Computed values

## hydrolytic cleavage of the aluminum–nitrogen bond of the AlN model compound Al(NH<sub>2</sub>)<sub>2</sub>(NH<sub>3</sub>)-NHAl(NH<sub>2</sub>)<sub>2</sub>(NH<sub>3</sub>) by H2O in an aqueous medium, hydrolysis pathway, in pure water, 3 extra water molecules treated explicitly
ωB97M-V/SMD//B3LYP-D4 results
remark: this method missed its lab check; the metal has fewer neighbors than in many solids, so may react far more easily than its film; the metal may hold too few waters; ωB97M-V's barriers on metals are below measured ones; forms with a further bridge, which can be much lower, were left out
gas-phase ΔE<sub>el</sub> part of the activation Gibbs energy at 25 °C: 51.1 kJ mol⁻¹
continuum solvation contribution to the Gibbs energy of activation at 25 °C: -12.3 kJ mol⁻¹
zero-point vibrational energy (ZPVE) contribution to the Gibbs energy of activation at 25 °C: -4.9 kJ mol⁻¹
finite-temperature enthalpy correction to the Gibbs free energy barrier (without ZPVE) at 25 °C: -0.2 kJ mol⁻¹
-TΔS term in the Gibbs free energy barrier at 25 °C: -0.6 kJ mol⁻¹

## free-standing HfO<sub>2</sub> slab (parent phase: antipolar orthorhombic Pbca, orientation: (001), cation layers: 6), bare slab, Y-doped in the central layers, 2 Hf replaced and 1 O removed per 52 Å² cell, indexed to a 10.0 × 5.2 × 5.0 Å cell
r2SCAN+rVV10 results
remark: not checked against measurements
average bond-vector distortion on doping, cation layer 1 from the surface, two-face average: 0.18 Å
average bond-vector distortion on doping, cation layer 2 from the surface, two-face average: 0.21 Å
average bond-vector distortion on doping, cation layer 3 from the surface, two-face average: 0.29 Å

## gaseous CoHCl, name: chlorohydridocobalt
binary-encounter-Bethe (BEB) theory on Hartree-Fock orbitals with an ωB97M-V threshold results
remark: not checked against measurements
total cross section for ionization by electron impact at 12 eV: 0.0879 Å²

## amorphous SiO<sub>2</sub> after drying, with 1.4 free OH/nm² and exposed, strained Si centers, surface Si atom (bonded to 4 O, and to 2 N of the adsorbate; 1.2 Å below the adsorbate-free surface's top heavy atom) beside intact adsorbed Ta(NMe2)5, at a coverage of 0.69/nm²
r2SCAN on r2SCAN+rVV10 geometries results
remark: one small patch, and a learned potential made the glass; the surface is metastable, as it has a lower form; at best metastable, as a reacted form is lower
ground-state partial charge on Si from Bader analysis: 3.18 e
QTAIM charge of Si in the presence of the core hole, including the hole's charge: 3.06 e

## polar orthorhombic (Pca21) Hf0.5Zr0.5O2 with Be on 3.12% of the cation sites and compensating vacancies on 1.56% of the O sites, (001) film at -2% biaxial strain, one quasi-random Zr16Hf15BeO63 cell, uniform polarization reversal with the polar and spacer layers swapping roles
r2SCAN+rVV10 results
remark: this method missed its lab check; real films switch at far lower fields
intrinsic coercive field for forward switching, from the steepest slope of the energy path: 11.7 MV/cm
ideal coercive field from the steepest point of the switching energy profile, backward: 11.5 MV/cm

## Al_Si near the SiO<sub>2</sub>/Al<sub>0.25</sub>Ga<sub>0.75</sub>N polar-face interfaces, depth 5.7 Å in a-SiO<sub>2</sub> from interface 2 with the N face (000-1) of Al<sub>0.25</sub>Ga<sub>0.75</sub>N, site with 4 O neighbours
TASK results
remark: one site in one model; the same calculation in HSE06 missed its lab check
disproportionation energy U_eff for 2 D^q → D^(q+1) + D^(q−1), q = 0: 0.84 eV

## Ru in P63/mmc, cleavage through a sheet of Ta on Ru sites in the (0001) plane, 3.95 Ta per nm² or 1 per 4 primitive cells of the plane, neutral cell, cut between atomic planes 2.13 Å apart
RPBE on rescaled r2SCAN geometries results
remark: the same calculation in r2SCAN missed its lab check
change in relaxed work of separation per Ta atom (bulk-to-surface segregation energy, negative if embrittling): -0.02 eV
relative change in relaxed work of separation with respect to the pure crystal: -0.3 %

## the reaction H2* → 2 H* on Al-terminated RuAl(100) precovered with 7.4 CH3 per nm², 1.07 nm² cell
harmonic transition-state theory on RPBE//rev-vdW-DF2 results
log10 of the reverse reaction rate per site in s⁻¹ at unit coverages and 300 °C: -1.4
log10 of the reactive uptake coefficient at 300 °C, excluding site blocking by the layer: -13.2

## (0001) surface of β-Si<sub>3</sub>N<sub>4</sub> covered with NH<sub>2</sub> (6.0 nm⁻²) and NH (6.0 nm⁻²), reaction N-H* + B(OiPr)3 → N-B(OiPr)2* + iPrOH (first ligand exchange), in-plane supercell area of 1.50 nm²
transition-state theory on HSE06-D3(BJ)//r2SCAN+rVV10 results
remark: r2SCAN+rVV10 missed its lab check on barriers; a higher saddle may lie on the way
base-10 logarithm of the forward reaction rate constant (s⁻¹) from the adsorbed complex at 100 °C: -5.6
base-10 logarithm of the forward reaction rate constant (s⁻¹) from the adsorbed complex at 200 °C: -1.8
base-10 logarithm of the forward reaction rate constant (s⁻¹) from the adsorbed complex at 300 °C: 0.7
base-10 logarithm of the forward reaction rate constant (s⁻¹) from the adsorbed complex at 400 °C: 2.5

## c-indium oxide, Os<sub>In</sub> defect, charge +3, spin 1, on the In site with 6 O at a mean 2.19 Å, about C2 symmetry, nucleus: In with 6 O at 2.08 to 2.43 Å, 3.43 Å from the atom with the most spin, mean of 2 alike
hybrid DFT (HSE06) results
remark: the isotropic part lacks core polarization
isotropic part of the ¹¹⁵In hyperfine interaction: 27.3 MHz
anisotropic ¹¹⁵In hyperfine interaction constant b (A∥ = a + 2b): 1.53 MHz

## a single Mn adatom on bare cubic TaN(100), distorted
r2SCAN+rVV10 results
remark: this method missed its lab check on barriers; the slab's magnetism may be an artefact; a soft, vacancy-free slab, unlike the real crystal
ΔE<sub>hop</sub>, easy direction: 0.314 eV
adatom migration barrier for hopping in the second most favorable direction: 0.370 eV

## Pt(cyclo[C(CH<sub>2</sub>)CHCHCHCH])* on Pt(111)
RPBE//rev-vdW-DF2 results
remark: the same calculation in rev-vdW-DF2 missed its lab check; an adsorbate's ring lies on the surface, and has nearly left its metal
E<sub>form</sub> (ref. Pt(s), CH<sub>4</sub>(g), H<sub>2</sub>(g)): 7.92 eV

## amorphous InGaZnO_x (In/Ga/Zn molar ratio 1/4/1), Ga atom (bonded to 4 O; 3.96 Å from the defect) at an O vacancy (charge 0; the missing O was bonded to 3 Ga; nearest metals Ga at 1.5 Å, Ga at 1.6 Å, Ga at 2.6 Å, Ga at 3.5 Å and Zn at 3.5 Å)
LAK on r2SCAN geometries results
remark: such values missed their lab check; a learned potential made the glass; the sign means little, as η is near 1
C_Q(⁷¹Ga): -6.8 MHz

## 3C-SiC in F-43m, Pt on Si's site, 3C polytype, charge 0, spin 1, about Cs symmetry, nucleus: Si with 4 C at 1.84 to 1.88 Å, 3.13 Å from the atom with the most spin
hybrid DFT (HSE06) results
remark: the ground state is unsure; the isotropic part lacks core polarization
smallest-magnitude principal value of the ²⁹Si hyperfine tensor: 3.52 MHz
²⁹Si A-tensor principal component of second-largest magnitude: 3.93 MHz
²⁹Si HF tensor principal value A<sub>ii</sub> (largest in magnitude): 4.50 MHz

## near-interface hydrogen interstitial in a-HfO<sub>2</sub>/ML-WS<sub>2</sub>, 0.4 Å into the monolayer WS2 from interface 1, bonded to 1 O at charge +1, bonded to 1 Hf at charge -1, Fermi level at the VBM of monolayer WS2, against H2 molecules
HISS results
remark: one site in one model; its depth differs with its charge; not checked against measurements
formation energy (q = -1): 2.60 eV

## antiferrodistortive strontium titanate, Pt<sub>Ti</sub> defect, spin magnetic moments of 0 and 1 μB in charge states 0 and -1, respectively
DFT (r2SCAN) results
remark: one charge would lose its carrier to a band; depends on the cell's size; may include a distortion of the host itself; such energies were too low in their lab check
vertical photoionization energy for electron emission from charge state -1: 0.84 eV
vertical PL energy, valence band hole captured by the defect at q = -1: 1.46 eV

## cubic aluminum arsenide (AlAs) in F-43m, cubic, recoil event initiated on the arsenic sublattice, primary knock-on atom with 4 bonds to Al, initial kinetic energy 17.2 eV, directed along [0.75 0.4 1], 54° from head-on with a bonded neighbor, aimed 1.4 Å wide of the As atom 3.8 Å ahead, one 144-atom simulation at 0 K
RPBE on r2SCAN geometries results
remark: not checked against measurements
maximum potential energy along the trajectory relative to the perfect crystal: 12.58 eV

## gaseous Mo(NtBu)(NH2)2, name: diamido(tert-butylimido)molybdenum
G0W0@ωB97X-D3(BJ)//ωB97X-D3(BJ) results
remark: not checked against measurements; a ground state's spin is unsure
binding energy of the occupied level numbered 19 from the HOMO, degenerate sets counted once: 26.6 eV

## H-terminated Si(111) (one H per surface Si atom), etch step (*Si)SiBr3 + H(g) → *Si• + SiHBr3(g) (H• breaking the last Si-Si back bond), simulation cell of 1.15 nm²
HSE06-D3(BJ)//r2SCAN+rVV10 with a ωB97M-V cluster correction results
remark: not checked against measurements
ΔE (separated reactants → separated products): -0.64 eV
ΔE<sub>rxn</sub> from isolated reactants to adsorbed products (before desorption): -1.09 eV
energy required to desorb the volatile reaction product: 0.45 eV

## aqueous [MoO(C2O4)(OH)(H2O)2], distorted octahedral, doublet, ligand bound by 2 carboxyl O; ligand, in any protonation state: oxalate
ωB97M-V/SMD//B3LYP-D4 with no outer waters results
HOMO energy: -9.365 eV
LUMO energy (may be a diffuse state): -0.605 eV
continuum solvation energy: -198.4 kJ mol⁻¹
dipole moment μ: 17.81 D

## (Be, Zr) co-doped layered hexagonal AlN with 16.7% Be and 16.7% Zr on the cation sites, layers held flat, cell and ions relaxed to zero stress, single Al<sub>32</sub>Be<sub>8</sub>Zr<sub>8</sub>N<sub>48</sub> SQS cell
r2SCAN+rVV10 results
Al effective coordination number: 4.2
mean Al bond length: 1.935 Å
Be effective coordination number: 3.1
mean Be bond length: 1.800 Å
Zr effective coordination number: 4.6
mean Zr bond length: 2.087 Å

## ordered Hf<sub>0.5</sub>Zr<sub>0.5</sub>O<sub>2</sub> in Pc, monoclinic, Ga<sub>Hf</sub>–V<sub>O</sub> pair, at an O site coordinated by 2 Hf and 1 Zr (mean distance 2.11 Å), magnetic moment 0 μB in charge state -1 and 1 μB in charge state -2
hybrid DFT (HSE06) results
remark: from an extrapolated curve; such values missed their lab check
Franck–Condon shift d<sub>FC</sub> in charge state -2, from the geometry of charge state -1: 0.84 eV
dimensionless Huang–Rhys coupling constant S for the defect relaxing in charge state -2 from its charge -1 geometry: 35

## hexagonal tungsten carbide (WC) in P-6m2, hexagonal, P interstitial migration, at the energy minimum P displaces one C atom and sits on its lattice site
PBEsol on rescaled r2SCAN geometries results
remark: not checked against measurements; the small cell strains the interstitial, raising its energy; the small cell strains the saddle, raising its energy; one hop wasn't confirmed by a DFT saddle, so a barrier may be higher
migration energy for three-dimensional diffusion excluding zero-point energy: 4.66 eV
ZPE-corrected 3D migration barrier (ZPE from r2SCAN): 4.65 eV

## interstitial O near the interface of SiO2 on 4H-SiC(11-20), 0.0 Å into the amorphous SiO2 from interface 1, bonded to 3 Si at charge +2, bonded to 2 Si at charge -2
DFT (r2SCAN) results
remark: one site in one model; shallow levels aren't counted; includes a wider rearrangement of the stack; the defect moves or rebonds away from this site; its depth differs with its charge
equilibrium charge state for E<sub>F</sub> = E<sub>VBM</sub> of 4H-SiC: 2 e
thermodynamically stable charge state with the Fermi level at the 4H-SiC CBM: -2 e

## amorphous indium-zinc oxide (1:5 In:Zn), O atom (neighbours Zn at 1.96 Å (which has 4 O), Zn at 2.08 Å (4 O), Zn at 2.08 Å (4 O), In at 2.09 Å (5 O)), defect-free melt-quenched model 6, after rearrangement to a lower-energy configuration, 1 eV broadening, energies calibrated against the measured peak of ZnO
LAK with a full core hole on r2SCAN geometries results
remark: not checked against measurements; a learned potential made the glass
O K-edge absorption cross section at the 1st of 3 peaks: 0.76 Mb
σ<sub>abs</sub> at O K-edge peak 2 of 3: 0.66 Mb
O K-edge absorption cross section at the 3rd of 3 peaks: 0.96 Mb

## initially clean Al(111) with 3.6 O atoms added per nm², recoil ejection of AlO from the surface, outward-normal kick to the whole AlO group incl. shared ligands, 6 Al-Al, 1 Al-O and 2 O-Al bonds to the surface, Al 0.61 Å below the highest atom, 0.83 nm² cell, 0 K, single trajectory at 12.33 eV recoil
r2SCAN molecular dynamics results
backward pull on the AlO unit 7.28 fs into the trajectory: 2.77 eV/Å
backward pull on the AlO unit 14.6 fs into the trajectory: 3.23 eV/Å
backward pull on the AlO unit 22.01 fs into the trajectory: 3.49 eV/Å
backward pull on the AlO unit 31.16 fs into the trajectory: 2.99 eV/Å
backward pull on the AlO unit 40.97 fs into the trajectory: 2.28 eV/Å
backward pull on the AlO unit 51.33 fs into the trajectory: 1.98 eV/Å

## gaseous RhO(OH), name: hydroxooxorhodium
binary-encounter-Bethe (BEB) theory on G0W0 levels//ωB97X-D3(BJ) results
remark: not checked against measurements
total cross section for ionization by electron impact at 10 eV: 0.0281 Å²
total cross section for ionization by electron impact at 12 eV: 0.418 Å²
total cross section for ionization by electron impact at 15 eV: 1.47 Å²
total cross section for ionization by electron impact at 20 eV: 3.45 Å²
total cross section for ionization by electron impact at 30 eV: 6.15 Å²
total cross section for ionization by electron impact at 50 eV: 8.57 Å²

## hydroxylated α-Al<sub>2</sub>O<sub>3</sub>(0001) with a bridging OH density of 15.3 nm⁻², band of the symmetric C-H stretch of CH2 bonded to C and Si (one mode per cell) at the reacting site after the step O-H* + Si(nPr)Cl3 → O-Si(nPr)Cl2* + HCl, in-plane cell area of 1.4 nm²
r2SCAN+rVV10 results
remark: not checked against measurements; the product may have lower forms
absolute IR intensity A per cell (E-field perpendicular to the surface): 3.5 km/mol

## surface-bound C<sub>2</sub>H<sub>4</sub> on (210)-oriented HfSi (silicon termination, axial lengths b < c < a)
r2SCAN+rVV10//rev-vdW-DF2 results
remark: the same calculation in rev-vdW-DF2 missed its lab check on binding energies
ΔG<sub>ads</sub> (harmonic approximation, 200 °C, 10 Pa): 0.23 eV
ΔG<sub>ads</sub> (harmonic approximation, 300 °C, 10 Pa): 0.44 eV
ΔG<sub>ads</sub> (harmonic approximation, 400 °C, 10 Pa): 0.66 eV

## monoclinic hafnium oxide, Ca<sub>Hf</sub>–Zr<sub>Hf</sub> pair, charge -1, spin 1/2, about C1 symmetry, nucleus: Hf with 7 O at 1.97 to 2.27 Å, 2.12 Å from the atom with the most spin
hybrid DFT (HSE06) results
remark: this charge is never the stable one; the isotropic part lacks core polarization
isotropic hyperfine coupling constant of ¹⁷⁷Hf: -23.0 MHz
¹⁷⁷Hf dipolar HFC A<sub>dip</sub> (A∥ = A<sub>iso</sub> + 2A_dip): 1.71 MHz

## the reaction HI* → H* + I* on Ni-terminated δ-Ni2Si(100) (axes b < a < c) precovered with 6.7 I per nm², 1.05 nm² cell
optB88-vdW//rev-vdW-DF2 results
remark: the same calculation in rev-vdW-DF2 missed its lab check on clean surfaces' barriers; the barrier may be too high, as the path starts above the reactants' lowest state; the saddle is mainly another motion than the bond's breaking; the clean surface's value is doubtful
transition-state energy relative to that on the clean surface, both referenced to the gas phase: 0.39 eV

## non-polar orthorhombic (Pbcn) HfO2 with N on 1.56% of the anion sites and H on 1.56% of the anion sites, σ = 0, Hf<sub>32</sub>O<sub>62</sub>NH supercell
HSE06 on r2SCAN+rVV10 geometries results
remark: not checked against measurements
HOMO energy relative to the polar Pca2_1 phase, anion-aligned: 0.14 eV
conduction band edge relative to that of the polar Pca21 phase, with levels aligned at the anions: 0.15 eV